Calculated properties

Sc$_{3}$Cu$_{2}$Ga$_{4}$ in C2/m by DFT-r2SCAN → bare intraband plasma frequency ħω_p 3.67 eV, minimum Drude plasma frequency over polarization directions 3.28 eV, lowest plasmon energy ħω_pl 14.25 eV, Q$_{LSP}$ (−ε′/ε″) at 633 nm 0.16, fraction of incident sunlight absorbed by an opaque specimen 45 %, visible light transmittance of a 10 nm film 33 %